Computed values

When B₂AsSb [R3m] (uniaxial ε_[0001] = +3%, ε⊥ = 0) is calculated with PBE+D3, the conduction-band effective mass is 0.31 m_0. When CaBe₂P₂ [P-3m1] (at the lattice parameters of CaBe₂As₂) is calculated with DFT (PBEsol), the conduction-band effective mass is 0.42 m_0. When LaBi₂O₄Cl [P4/mmm] is calculated with PET-MAD-S 1.6 (machine-learned potential), the orientation-averaged phonon thermal conductivity at room temperature is 3.919 W/m-K, the lattice thermal conductivity κ⊥ (normal to c) at room temperature is 5.541 W/m-K, the κph ∥ c at room temperature is 0.674 W/m-K and the mean κ_lat of the monoisotopic crystal at room temperature is 3.928 W/m-K. When Ba₃Al₂Si₂ [Immm] is calculated with DFT (PBEsol), the density of states within about 0.2 eV of the Fermi energy is 0.565 states/eV per atom. When β-cristobalite SiO2 [I-42d] (-2% uniaxial strain along [001]) is calculated with DFT (PBEsol), the average strain perpendicular to the loading direction is 0.619 %. We ran PBE+D3(BJ) on InSn [P4/mmm] and found that its density of states within about 0.4 eV of the Fermi energy is 0.526 states/eV per atom. When Na₂Se [Fm-3m] (at the lattice parameters of Na₂S) is calculated with DFT (PBE), the conduction-band effective mass is 0.24 m_0. We ran DFT (PBE) on NbHfCN [P4/mmm] and found that its density of states within about 0.2 eV of the Fermi energy is 0.353 states/eV per atom and its Fermi-surface average of vF is 7.936 10⁵ m/s.